Calculated properties

Formula & Space group & Case & Theory & Remark & ΔE_f [eV] \\
\hline
Ti2GaAs3 & P-6m2 & neutral Ga vacancy, 24-atom cell, from the pure elements & PBEsol & doubtful: it includes the strain energy of another functional's geometry & 0.5 \\
rhombohedral CaHfO₂F₂ & R3m & neutral native hafnium interstitial, 24-atom supercell, elemental reference states & PBEsol & doubtful & 5.4 \\
monoclinic Ga₅N₂As₃ & Cm & neutral missing arsenic atom (site 1 of 2), 30-atom supercell, elemental reference states & WC & doubtful: it includes the strain energy of another functional's geometry & 1.6 \\
triclinic In₄Al₂As₃Sb₃ & P1 & neutral missing arsenic atom (site 2 of 3), 24-atom supercell, elemental reference states & PBE+D3(BJ) & doubtful: it includes the strain energy of another functional's geometry & 2.5 \\